Task: estimate the rev-vdW-DF2 result for Hf(NH2)(HF)F2* → Hf(NH2)F2* + HF* on Hf/N-terminated HfN(100) (remark: freeing the products takes more than this barrier; a reactant or product has no intact minimum).
Answer: hafnium-fluorine distance in the activated complex (bond being broken) 2.60 Å, ν‡ (magnitude of the imaginary frequency, fixed slab) 47 cm^-1, net Bader charge of the adsorbate at the transition state -0.49 e and zero-point energy contribution to the forward activation barrier 0.00 eV